First-principles data

Crystal	System	Method	Remark	Result
wurtzite GaN alloyed with Li and Zr at 12.5% and 25% of the cation sites, respectively	relaxed lattice parameters and positions (zero stress), one Ga30Zr12Li6N48 SQS, no configurational averaging	r2SCAN+rVV10	not checked against measurements	unit-cell parameter a 3.330 angstrom; lattice parameter c 5.112 angstrom
gaseous GaMe3(NH3)⁺	doublet, cation of: amminetrimethylgallium	ωB97X-D3(BJ)	-	ZPE correction 3.931 eV